DFT results

rearranged NH2/NH-functionalized a-Si3N4 surface, one impact of a neutral 50 eV Ar atom, incident along the normal, on a line that passes 1.32 Å from N 3.1 Å below the top and 1.86 Å from N 2.8 Å below the top, slab at 0 K, depths below the host's highest atom, negative above it | r²SCAN molecular dynamics (remark: one trajectory, not a mean; a learned potential made the glass) | projectile KE after 25.9 fs 13.24 eV | projectile KE after 32.7 fs 3.44 eV | projectile KE after 60.8 fs 4.42 eV | projectile KE after 107.5 fs 1.60 eV | projectile KE after 176.9 fs 1.55 eV | projectile KE after 219.8 fs 1.73 eV
bare TiN(100) surface, one impact of a neutral 35 eV Ar atom, incident along the normal, aimed at a point 0.1 Å from the middle of the widest gap between the top atoms, on a line that passes 1.40 Å from N at the top and 1.58 Å from N at the top, slab at 0 K, depths below the host's highest atom, negative above it | r²SCAN molecular dynamics (remark: one trajectory, not a mean) | projectile KE after 1 fs 35.04 eV | projectile KE after 6 fs 35.02 eV | projectile KE after 11 fs 34.74 eV | projectile KE after 16.1 fs 32.91 eV | projectile KE after 21.4 fs 25.80 eV | projectile KE after 26.5 fs 14.38 eV
Si(100)-(2×1), with one Cl on each dimer atom, one impact of a neutral 25 eV Xe atom, incident along the normal, on a line that passes 1.91 Å from Si 1.2 Å below the top and 0.14 Å from Si 2.5 Å below the top, slab at 0 K, depths below the host's highest atom, negative above it | r²SCAN molecular dynamics (remark: one trajectory, not a mean) | projectile KE after 1.3 fs 25.04 eV | projectile KE after 11.6 fs 24.97 eV | projectile KE after 22.3 fs 24.53 eV | projectile KE after 33.2 fs 23.32 eV | projectile KE after 44.5 fs 21.68 eV | projectile KE after 56.1 fs 20.94 eV